[r2SCAN] ordered Cd0.25Hg0.75Se in No. 8: maximum zone-centre vibrational frequency of the computational cell = 177.9 cm-1, energy of mixing ΔE_mix (reference states: CdSe and HgSe, both in space group P63mc) = 3.111 meV atom⁻¹
[r2SCAN+D3(BJ)] In2Sb2Te3SSe2 in Pm: maximum zone-centre vibrational frequency of the computational cell = 279.3 cm-1
[PBEsol] Cs2CuAgPo2 in No. 115: maximum zone-centre vibrational frequency of the computational cell = 112.0 cm-1
[PET-MAD-S 1.6 (machine-learned potential)] CaYAuTe3 in No. 63: maximum zone-centre vibrational frequency of the computational cell = 179.1 cm-1